Calculated properties

Formula & System & Method & net QTAIM charge of the adsorbate [e] & ΔE_vac on adsorption [eV] \\
\hline
H2S adsorbed on α-cristobalite SiO2(101) with 4.9 Si-H per nm² & coverage 0.61 per nm², intact & r2SCAN+rVV10 & 0.01 & 0.18 \\